DFT results

compound & method & remark & threshold-voltage change (ΔVTH) [V] & extra thickness [Å] \\
\hline
amorphous-SiO2/mostly crystalline HfO2 interface with an oxide layer of W at a dose of 10.9×10¹⁴ cations per cm² & r²SCAN & a learned potential made the glass; this method failed its lab check & -0.392 & 6.524 \\